DFT results

Q: What does r²SCAN-D4//ωB97X-D3(BJ) give for the gas-phase dissociative electron attachment e⁻ + SeH(SiMe3) → SeH + SiMe3⁻ (remark: not checked against measurements)?
A: The 0 K thermochemical threshold energy is 2.73 eV.

Q: What does r²SCAN+rVV10 give for non-polar orthorhombic (Pbcn) Hf0.5Zr0.5O2 with Ti on 6.25% of the cation sites (clamped to the polar phase's (001) plane at -3% biaxial strain, in its own lowest orientation, one quasi-random Hf15Zr15Ti2O64 cell) (remark: not checked against measurements)?
A: The total energy difference with respect to the Pca2_1 ferroelectric film is -6.0 meV per formula unit.

Q: What does rev-vdW-DF2 give for an adsorbed layer of 1,3-C6H8 on Ir(211) (1.82 nm² cell, chd: 1,3-cyclohexadiene)?
A: The work function at a coverage of 3.8 per nm² is 3.91 eV and the Bader net charge per adsorbed species (mean) at 3.8/nm² is -0.19 e.

Q: What does harmonic transition-state theory on rev-vdW-DF2 give for cyclo[CH(SiH$_3$)CHCHCHCH](ad) → C5H5(ad) + SiH$_3$(ad) on MoSi$_2$(112) (tetragonal, Si-terminated, C5H5 = cyclopentadienyl) (remark: this method missed its lab check on barriers; the surface itself rearranges; a much lower path may exist)?
A: The log10 of the reverse rate constant in s⁻¹ at 300 °C, per site at unit coverages is -0.7.

Task: estimate the transition-state theory on rev-vdW-DF2//r²SCAN+rVV10 result for the reaction [C6H5N]H* + GaMe3 → [C6H5N]GaMe2* + CH4 (GaMe3 = trimethylgallium) at a full inhibitor layer of aniline (bound by aniline → C6H6N* + ½ H2; 2.6 per nm²) on clean (110) surface of molybdenum (10 Pa gas pressure, 1.54 nm² cell) (remark: not checked against measurements; with estimated vibrations).
Answer: Arrhenius E$_a$ of the reaction from the adsorbed state at 250 °C 1.42 eV, log10 of the surface reaction rate constant relative to the adsorbed state, k in s⁻¹, T = 250 °C -2.9, common logarithm of the rate coefficient for the reverse process (per second) at 250 °C -2.7 and decadic logarithm of the reaction probability per incident molecule at 250 °C -14.3

Q: What does r²SCAN give for an O vacancy with added F near the interface of amorphous HfO2 on amorphous InGaZnO4 (1.1 Å into the amorphous HfO2 from interface 1) (remark: one site in one model; includes a wider rearrangement of the stack; not checked against measurements)?
A: The E$_b$(F) at constant q = +1 (vs. free F atom, E$_b$ > 0 means bound) is 7.55 eV.

Q: What does transition-state theory on ωB97M(2)//PBE0-D3(BJ) give for the gas-phase reaction TeH(SMe) → Te + MeSH (remark: not checked against measurements; the products need a change of spin)?
A: The log10 k∞ (s⁻¹) at 200 °C is -1.3, the log10 k∞ (s⁻¹) at 300 °C is 1.2 and the log10 k∞ (s⁻¹) at 400 °C is 3.0.

Task: estimate the LAK on r²SCAN geometries result for an O atom (bonded to 3 In and 1 Zn; 3.33 Å from the defect) at an O vacancy holding one H (charge +1; as H on metal; the missing O was bonded to 1 In, 2 Ga and 1 Zn; nearest metals Ga at 1.8 Å, Zn at 2.1 Å, In at 2.3 Å, Ga at 2.3 Å and Ga at 3.4 Å) in InGaZnO$_4$ with an amorphous structure (remark: such values missed their lab check; a learned potential made the glass).
Answer: ¹⁷O C_Q 2.64 MHz

Task: estimate the r²SCAN+rVV10 result for 6-atom copper cluster on the (111) surface of copper (unreacted with the surface) (remark: this method missed its lab check).
Answer: energy of the heaped or upright form less the flat-lying form 0.43 eV

Q: What does ωB97M-V/SMD//B3LYP-D4 with 12 explicit outer waters give for Mg(H$_3$SiO$_4$)(H$_2$O)$_5$⁺ (aq) (octahedral, singlet, ligand bound by 1 O, protonated at O ×3; ligand, in any protonation state: silicate)?
A: The net IAO charge on the outer-sphere waters is 0.34 e.

Task: estimate the r²SCAN+rVV10 result for the reaction RuO4 → RuO3* + O* (dissociative adsorption) on clean ruthenium (0001) surface (slab model with a 1.01 nm² lateral cell) (remark: not checked against measurements).
Answer: product energy referenced to the separated reactants, at the energetically preferred site found -6.00 eV

Task: estimate the optB88-vdW//rev-vdW-DF2 result for adsorbed CH$_3$C(CH)NH$_2$ on Al/Ni-terminated NiAl(110) (remark: the same calculation in rev-vdW-DF2 missed its lab check).
Answer: formation energy referenced to gas-phase CH$_4$, NH$_3$ and H$_2$ 2.68 eV